Formula; Symmetry; Case; Functional; Remark; Result
MoZn3; No. 123; -; DFT-PBEsol; without LO-TO splitting; highest optical phonon frequency at Γ 230 cm⁻¹
Ta3Mn; No. 123; -; DFT-r2SCAN; -; B_0 216 GPa
Sc6Ga2N; No. 225; -; DFT-r2SCAN; -; ΔH_f -0.85 eV atom⁻¹
ZnGa2STe2Se; P1; -1.6% biaxial strain in the (100) plane; rev-vdW-DF2; -; "strain-induced change in total energy 3.500 meV per atom; half-trace of the in-plane stress tensor (compression negative) -1.202 GPa"
Mg2CdZn3O6; P3m1; -; DFT-PBEsol; without LO-TO splitting; highest optical phonon frequency at Γ 606 cm⁻¹
Mg2SnSiN4; No. 82; -; DFT (LDA); -; ΔH_f -1.02 eV atom⁻¹
ordered AlAs0.8Sb0.2; No. 44; -; DFT-PBEsol; doubtful: two programs disagree under PBEsol; average volume per atom 24.0 Å³ per atom
CoPd3; No. 221; -; DFT-r2SCAN; without LO-TO splitting; highest optical phonon frequency at Γ 224 cm⁻¹